Computed values

* clean Ru(0001) vs. amorphous Al2O3 with 7.2 OH/nm², initial uptake of tetrakis(dimethylamido)titanium with no inhibitor, precursor supplied at 10 Pa: transition-state theory on r²SCAN+rVV10 (no better than guessing on published processes) (remark: this method missed its lab check on sticking probabilities; first steps on ideal surfaces, not a film's selectivity; one patch of a glass that a learned potential made; the limits are for a further step that takes 1 s or no time; the slab has a lower form; this approach missed its lab check on selectivity; uptake on Ru(0001) may be too high) lower limit of log10 of the uptake rate on Ru(0001) over that on Al2O3 (350 °C) 0.0, upper limit of log10 of the uptake rate on Ru(0001) over that on Al2O3 (350 °C) 1.1